Computed values

According to RPA@r2SCAN, SrZrSO6 [P312] has a formation energy of -2.30 eV/atom.
According to r2SCAN, tetragonal ZrTi2ZnIn2 [I4/mmm, tetragonal] has a formation energy of -0.28 eV/atom.
At the r2SCAN+rVV10 level, Sc7InN8 [Cmmm] shows a formation energy of -1.98 eV/atom.
According to PET-MAD-S 1.6 (machine-learned potential), cubic Mg3Te2Cl2 [I213, cubic] has a formation energy of -1.43 eV/atom.
According to HSE06, tetragonal NaGaO2 [I-42d, tetragonal] has a formation energy of -1.96 eV/atom.
According to PBEsol, SrAg2Ga [R-3m] has a formation energy of -0.26 eV/atom.
According to LDA, tetragonal Rb2TeCl6 [I4/m, tetragonal] has a formation energy of -1.48 eV/atom. Measurements on Rb2TeCl6 (Fm-3m) find a formation enthalpy of -1237 kJ/mol (single crystal, 298 K).
At the r2SCAN+SOC level, monoclinic Na2In3Cl5 [C2/m, monoclinic] shows a formation energy of -1.37 eV/atom.
At the r2SCAN+D4 level, orthorhombic Cs2InGaH4 [Amm2, orthorhombic] (remark: doubtful: it includes the strain energy of another functional's geometry) shows a formation energy of -0.29 eV/atom.
At the r2SCAN+SOC level, KYIn2I5Cl [P1] (remark: doubtful: it includes the strain energy of another functional's geometry) shows a formation energy of -1.42 eV/atom.
According to PBEsol, tetragonal RuNiCu [P4mm, tetragonal] has a formation energy of 0.22 eV/atom.
At the RPA@r2SCAN level, trigonal P2O2S [P-3m1, trigonal] shows a formation energy of -0.53 eV/atom.
At the PBEsol level, Cd2SiSeS3 [P1] shows a formation energy of -0.62 eV/atom.
According to r2SCAN, tetragonal ScAl4N5 [I-4m2, tetragonal] has a formation energy of -1.65 eV/atom.
According to LDA, rhombohedral W2CGe [R3m, rhombohedral] (remark: doubtful: it includes the strain energy of another functional's geometry) has a formation energy of 0.11 eV/atom.
At the r2SCAN level, rhombohedral Cd3MgSeTe3 [R3m, rhombohedral] shows a formation energy of -0.74 eV/atom.
At the vdW-DF-cx level, tetragonal InAsO4 [I41/amd, tetragonal] shows a formation energy of -1.40 eV/atom. Experimentally, InAsO4 (phase not stated) has a formation enthalpy of -233.8 kcal/mol (298 K).
At the PBEsol level, CaRu2S5O [Cm] shows a formation energy of -0.78 eV/atom.
At the rev-vdW-DF2 level, hexagonal Mn3Pt [P63/mmc, hexagonal] (remark: doubtful: it includes the strain energy of another functional's geometry) shows a formation energy of -0.23 eV/atom.
According to HSE06, tetragonal Ru3Si [P4/mmm, tetragonal] has a formation energy of -0.34 eV/atom.
At the rMS-RPBEl level, rhombohedral CdGeIn4O8 [R3m, rhombohedral] shows a formation energy of -1.22 eV/atom.
At the LDA level, tetragonal Ti5SnIn2O2 [I4/mmm, tetragonal] (remark: doubtful: it includes the strain energy of another functional's geometry) shows a formation energy of -1.16 eV/atom.
According to PBEsol, orthorhombic TiVTa2O8 [Imm2, orthorhombic] has a formation energy of -2.81 eV/atom.
According to WC, trigonal SrAg2Se2 [P-3m1, trigonal] has a formation energy of -0.86 eV/atom.
According to N12, rhombohedral PbSi6C2Ge5 [R3m, rhombohedral] has a formation energy of 0.37 eV/atom.
At the r2SCAN level, monoclinic HfW2MoSi4 [Pm, monoclinic] shows a formation energy of -0.26 eV/atom.
According to TM, trigonal Hf2TaSe3Te3 [P3m1, trigonal] (remark: doubtful: it includes the strain energy of another functional's geometry) has a formation energy of -0.91 eV/atom.
At the r2SCAN+D3(BJ)-ATM level, monoclinic K3Tl2InO6 [C2/m, monoclinic] shows a formation energy of -1.44 eV/atom.
According to HSE06, tetragonal TaTiNbAu [P4mm, tetragonal] has a formation energy of -0.14 eV/atom.
According to TM, tetragonal Zr6CN5 [P4/mmm, tetragonal] has a formation energy of -1.75 eV/atom.
According to PBEsol, monoclinic Hf2TiRuN4 [P2/m, monoclinic] has a formation energy of -1.26 eV/atom.
According to rSCAN, orthorhombic La2CdPbO4Br2 [Amm2, orthorhombic] (remark: doubtful: it includes the strain energy of another functional's geometry) has a formation energy of -2.46 eV/atom.